Simulation summary

When a Zn atom (bonded to 4 O; to 6 O without the defect; 3.52 Å from the defect) at an O vacancy holding one H (charge -1; as H on metal; the missing O was bonded to 2 In and 1 Ga; nearest metals Ga at 2.0 Å, In at 2.6 Å, In at 2.9 Å, Ga at 2.9 Å and Zn at 3.3 Å) in amorphous InGaZnO4 of low density (5.53 g/cm³) is calculated with HSE06 on r2SCAN geometries (remark: such values missed their lab check; a learned potential made the glass; metals trap two of the electrons, and in HSE06 such forms are almost never as stable as charge +1), the nuclear quadrupole coupling constant C_Q of ⁶⁷Zn is 29.0 MHz.